compound, symmetry, functional, result
Ca3TaNb3N8, No. 166, DFT-r2SCAN, "number of 5d electrons per tantalum atom in filled states 2.7; tantalum 5d band centre (filled states only, Fermi level at zero) -5.15 eV; number of 4d electrons per niobium atom in filled states 3.0; niobium 4d band centre (filled states only, Fermi level at zero) -4.70 eV; number of 2p electrons per nitrogen atom in filled states 4.3; nitrogen 2p band centre (filled states only, Fermi level at zero) -4.16 eV"
MnRhPdZn, No. 216, DFT-r2SCAN, "number of 3d electrons per manganese atom in filled states 5.5; manganese 3d band centre (filled states only, Fermi level at zero) -2.96 eV; number of 4d electrons per rhodium atom in filled states 8.7; rhodium 4d band centre (filled states only, Fermi level at zero) -2.21 eV; number of 4d electrons per palladium atom in filled states 9.5; palladium 4d band centre (filled states only, Fermi level at zero) -3.34 eV"